Computed values

BiAsS3, 2D sheet by HSE06@PBE → electron affinity 4.19 eV
TiSSe, 2D sheet, in the SnSSe lattice by GGA-PBE (remark: doubtful) → electron affinity 5.40 eV
WMoSe3Te, 2D sheet by HSE06@PBE (remark: doubtful) → electron affinity 3.60 eV
GaTe, 2D sheet, +1% in-plane biaxial strain by GGA-PBE → electron affinity 3.79 eV
Bi2Te3, 2D sheet, uniaxial strain of +3% parallel to the shortest primitive vector by HSE06@PBE → electron affinity 4.38 eV
GeBi2Te4, 2D sheet, uniaxial strain of -1% parallel to the shortest primitive vector by GGA-PBEsol → electron affinity 4.17 eV
BN, 2D sheet by HSE06@PBE → electron affinity 0.98 eV
WMoS2Te2, 2D sheet, +3% in-plane biaxial strain by r²SCAN → electron affinity 4.32 eV
Tl4O3, 2D sheet, -1% in-plane biaxial strain by LDA → electron affinity 3.86 eV
MoS2, 2D sheet, uniaxial strain of +2% parallel to the shortest primitive vector by PBE+SOC → electron affinity 4.43 eV
Hf4SSe7, 2D sheet by HSE → electron affinity 4.81 eV
ZrSeTe, 2D sheet by HSE (remark: doubtful) → electron affinity 5.13 eV
WSeTe, sheet by GGA-PBE (remark: doubtful) → electron affinity 3.24 eV
Sb2S3, 2D sheet, in the Sb2Se3 lattice by r²SCAN → electron affinity 4.52 eV
MoSeTe, 2D sheet by GGA-PBE (remark: doubtful) → electron affinity 4.23 eV
SnSe, sheet by WC → electron affinity 3.58 eV
ScSbSeTe2, sheet by HSE (remark: doubtful) → electron affinity 4.47 eV
LiO4I, 2D sheet by PBE+D3(BJ) → electron affinity 5.96 eV
HfSSe, 2D sheet by LAK (remark: doubtful) → electron affinity 4.82 eV
ZrS2, 2D sheet, uniaxial strain of +1.5% parallel to the shortest primitive vector, no Poisson relaxation by HSE → electron affinity 5.07 eV
Sc2SSe2, 2D sheet by r²SCAN → electron affinity 5.11 eV
PbSnNF, 2D sheet, +2.4% in-plane biaxial strain by GGA-PBE → electron affinity 4.65 eV
WMoSe4, 2D sheet by GGA-PBEsol → electron affinity 3.82 eV
BiSbTe3, 2D sheet, +1.6% in-plane biaxial strain by GGA-PBEsol → electron affinity 4.62 eV